When V_O with added N near the a-SiO<sub>2</sub>/a-InGaZnO<sub>4</sub> interface (0.8 Å into the a-InGaZnO<sub>4</sub> from interface 1) is calculated with r2SCAN (remark: one site in one model; a metastable level in HSE06; the glass itself may hold the carrier; the same calculation in HSE06 missed its lab check), the ε(+1/0) − E<sub>VBM</sub>, a-InGaZnO<sub>4</sub> is 0.69 eV.